With OFR2, we obtain for monoclinic Ti4N3SO [Cm] a mean density of states in a window of roughly ±0.2 eV centred on EF of 0.403 states/eV per atom.

Calculations on hexagonal LaPtPdIn [P63mc] with DFT (PBEsol) yield a mean density of states in a window of roughly ±0.2 eV centred on EF of 0.514 states/eV per atom.

With AM05, we obtain for tetragonal BaIn6Si2 [P4/mmm] (constrained to the BaIn6Al2 lattice) a mean density of states in a window of roughly ±0.2 eV centred on EF of 0.520 states/eV per atom.

With DFT (r2SCAN), we obtain for orthorhombic GaB4P4Sb [Imm2] a mean density of states in a window of roughly ±0.2 eV centred on EF of 0.023 states/eV per atom.

With DFT (PBEsol), we obtain for orthorhombic LiUFe4As4 [Cmmm] (remark: doubtful) a mean density of states in a window of roughly ±0.2 eV centred on EF of 0.984 states/eV per atom and a highest spin moment of any atom of 1.729 Bohr magnetons.

Calculations on monoclinic ZrTi2Ta6 [C2/m] with HISS yield a mean density of states in a window of roughly ±0.2 eV centred on EF of 1.000 states/eV per atom.

With DFT (PBEsol), we obtain for K2TaBr6 [Fm-3m] a mean density of states in a window of roughly ±0.2 eV centred on EF of 0.872 states/eV per atom.

Calculations on Sc2Pd3Ag [P4mm] (+2% biaxial strain in the (001) plane) with DFT (LDA) yield a mean density of states in a window of roughly ±0.2 eV centred on EF of 0.594 states/eV per atom.

With optB88-vdW, we obtain for ZnSnS [Cmcm] (at 1 GPa) a mean density of states in a window of roughly ±0.2 eV centred on EF of 0.212 states/eV per atom.

With mBEEF, we obtain for monoclinic ZrPt3Ge2Si2 [Pm] a mean density of states in a window of roughly ±0.2 eV centred on EF of 0.383 states/eV per atom.

Calculations on tetragonal VIr3Ga2 [P4/mmm] (external pressure of 5 GPa) with DFT (PBEsol) yield a mean density of states in a window of roughly ±0.2 eV centred on EF of 0.479 states/eV per atom, a Voigt–Reuss–Hill shear modulus of 114.0 GPa, a Young's modulus E in the Hill approximation of 301.6 GPa, a single-crystal elastic constant C12 of 140.4 GPa, a single-crystal elastic constant C13 of 233.5 GPa and a single-crystal elastic constant C33 of 349.0 GPa.

With hybrid DFT (HSE06), we obtain for cubic Fe2MnPd [Fm-3m] (external pressure of 15 GPa) a mean density of states in a window of roughly ±0.2 eV centred on EF of 0.455 states/eV per atom, a spin polarization ratio near the Fermi energy of -52.42 % and a highest spin moment of any atom of 3.485 Bohr magnetons.

Calculations on OsNi6Cu [P4/mmm] with hybrid DFT (HSE06) yield a mean density of states in a window of roughly ±0.2 eV centred on EF of 0.593 states/eV per atom.

With DFT (PBEsol), we obtain for monoclinic Co2Pt2Cu3 [C2/m] a mean density of states in a window of roughly ±0.2 eV centred on EF of 0.994 states/eV per atom, a spin polarization ratio near the Fermi energy of -60.35 % and a highest spin moment of any atom of 1.690 Bohr magnetons.

With DFT (r2SCAN), we obtain for tetragonal Ba2TaO4 [I4/mmm] (uniaxial [001] strain of -0.8%) a mean density of states in a window of roughly ±0.2 eV centred on EF of 0.293 states/eV per atom, a strain energy Es of 0.581 meV per atom and a σ (uniaxial, tension positive) of -1.536 GPa.

Calculations on cubic TaTi2 [Fd-3m] with optB88-vdW yield a mean density of states in a window of roughly ±0.2 eV centred on EF of 1.793 states/eV per atom, a spin polarization ratio near the Fermi energy of 8.00 % and a highest spin moment of any atom of 0.583 Bohr magnetons.

With DFT (PBEsol), we obtain for tetragonal Ti5Ru3 [P4/mmm] (+0.8% (100) biaxial strain) a mean density of states in a window of roughly ±0.2 eV centred on EF of 0.712 states/eV per atom, a strain energy Es of 2.264 meV per atom and an average in-plane normal stress (+ tensile, − compressive) of 3.127 GPa.

Calculations on tetragonal VRh [P4/mmm] with optB88-vdW yield a mean density of states in a window of roughly ±0.2 eV centred on EF of 1.134 states/eV per atom and an average vF of 4.323 10⁵ m/s.

With HSE12s, we obtain for trigonal ZnHg2SSe2 [P3m1] a mean density of states in a window of roughly ±0.2 eV centred on EF of 0.283 states/eV per atom.

With DFT (LDA), we obtain for L12 titanium trialuminide [Pm-3m] (-0.75% (001) biaxial strain) a mean density of states in a window of roughly ±0.2 eV centred on EF of 0.590 states/eV per atom and an average vF of 5.183 10⁵ m/s.

Calculations on alpha-arsenic with rev-vdW-DF2 yield a mean density of states in a window of roughly ±0.2 eV centred on EF of 0.076 states/eV per atom.

With DFT (r2SCAN), we obtain for Mg3Y2Co2 [C2/m] a mean density of states in a window of roughly ±0.2 eV centred on EF of 0.684 states/eV per atom.

Calculations on tetragonal In3Se [I4/mmm] with DFT (LDA) yield a mean density of states in a window of roughly ±0.2 eV centred on EF of 0.337 states/eV per atom.

With HISS, we obtain for tetragonal Cu3Ag [I4/mmm] a mean density of states in a window of roughly ±0.2 eV centred on EF of 0.203 states/eV per atom and an average vF of 15.13 10⁵ m/s.

Calculations on hexagonal niobium(IV) carbide [P-6m2] with PBEsol+SOC yield a mean density of states in a window of roughly ±0.2 eV centred on EF of 0.843 states/eV per atom and an average vF of 3.549 10⁵ m/s.

With PBEsol+SOC, we obtain for hexagonal HfIrSi [P-62m] a mean density of states in a window of roughly ±0.2 eV centred on EF of 0.464 states/eV per atom.

With DFT (LDA), we obtain for orthorhombic Co4Al3Ge [Pmmm] a mean density of states in a window of roughly ±0.2 eV centred on EF of 0.856 states/eV per atom and a highest spin moment of any atom of 0.000 Bohr magnetons.

Calculations on tetragonal FeCoIn [I4mm] with hybrid DFT (HSE06) yield a mean density of states in a window of roughly ±0.2 eV centred on EF of 0.340 states/eV per atom, a spin polarization ratio near the Fermi energy of -46.42 % and a highest spin moment of any atom of 3.167 Bohr magnetons.

With DFT (PBEsol), we obtain for tetragonal B2Sb3N4P [I-4m2] a mean density of states in a window of roughly ±0.2 eV centred on EF of 0.329 states/eV per atom.

Calculations on tetragonal Ta4NbGa3 [I4/mmm] with SG4 yield a mean density of states in a window of roughly ±0.2 eV centred on EF of 0.484 states/eV per atom.

With hybrid DFT (HSE06), we obtain for VRu3 [P63/mmc] (+3.6% shear strain between [0001] and [11-20]) a mean density of states in a window of roughly ±0.2 eV centred on EF of 1.035 states/eV per atom.

Calculations on tetragonal Pt2PdSi2 [P4/mbm] with AM05 yield a mean density of states in a window of roughly ±0.2 eV centred on EF of 0.139 states/eV per atom.